We ran DFT (r2SCAN) on La₃Pd₂Ga₃ (space group P-62m, No. 189) and found that its average Bader charge of La is 1.38 e, its average Bader charge of Pd is -1.15 e and its average Bader charge of Ga is -0.62 e. When Pd₃Pt₄In (space group C2/m, No. 12) is calculated with DFT (r2SCAN), the average Bader charge of Pd is 0.04 e, the average Bader charge of Pt is -0.30 e and the average Bader charge of In is 1.07 e. We ran r2SCAN+U on Cs₂PuI₆ (space group Fm-3m, No. 225) and found that its average Bader charge of Cs is 0.87 e, its average Bader charge of Pu is 1.86 e and its average Bader charge of I is -0.60 e. When LaPtIn2 (space group Cmcm) is calculated with DFT (r2SCAN), the average Bader charge of La is 1.48 e, the average Bader charge of Pt is -1.57 e and the average Bader charge of In is 0.05 e. We ran r2SCAN+U+rVV10 on VOI₂ (space group Immm, No. 71) and found that its average Bader charge of V is 1.79 e, its average Bader charge of O is -1.09 e and its average Bader charge of I is -0.35 e. We ran r2SCAN+U on cryolite-type sodium hexafluoronickelate(III) and found that its average Bader charge of Na is 0.91 e, its average Bader charge of Ni is 1.89 e and its average Bader charge of F is -0.77 e. We ran r2SCAN+rVV10 on K3Se2S (space group P-62m) and found that its average Bader charge of K is 0.80 e, its average Bader charge of Se is -0.80 e and its average Bader charge of S is -0.81 e. We ran r2SCAN+rVV10 on Sr8IrAu2 (space group C2/m) and found that its average Bader charge of Sr is 0.80 e, its average Bader charge of Ir is -2.63 e and its average Bader charge of Au is -1.88 e. When Y₂CoGe₃ (space group Cm, No. 8) is calculated with DFT (r2SCAN), the average Bader charge of Y is 1.59 e, the average Bader charge of Co is -0.67 e and the average Bader charge of Ge is -0.84 e. We ran r2SCAN+rVV10 on BaRhBiAs (space group P4/nmm) and found that its average Bader charge of Ba is 1.27 e, its average Bader charge of Rh is -0.31 e, its average Bader charge of Bi is -0.52 e and its average Bader charge of As is -0.45 e. We ran r2SCAN+rVV10 on Na₂AuSb (space group Cmcm, No. 63) and found that its average Bader charge of Na is 0.82 e, its average Bader charge of Au is -0.71 e and its average Bader charge of Sb is -0.92 e. When SrCrN₂ (space group P2₁/c, No. 14) is calculated with DFT (r2SCAN), the average Bader charge of Sr is 1.51 e, the average Bader charge of Cr is 1.54 e and the average Bader charge of N is -1.53 e. We ran DFT (r2SCAN) on BaRh₂As₂ (space group C2/c, No. 15) and found that its average Bader charge of Ba is 1.34 e, its average Bader charge of Rh is -0.41 e and its average Bader charge of As is -0.26 e. We ran DFT (r2SCAN) on bcc lithium and found that its average Bader charge of Li is 0.83 e. We ran r2SCAN+U on Fe₃Cr₂Ti(PO₄)₆ (space group P1, No. 1) and found that its average Bader charge of Fe is 2.05 e, its average Bader charge of Cr is 1.81 e, its average Bader charge of Ti is 2.48 e, its average Bader charge of P is 3.90 e and its average Bader charge of O is -1.49 e. When lead hexachloroplatinate (space group R-3m, No. 166) is calculated with r2SCAN+rVV10, the average Bader charge of Pb is 1.38 e, the average Bader charge of Pt is 1.06 e and the average Bader charge of Cl is -0.41 e.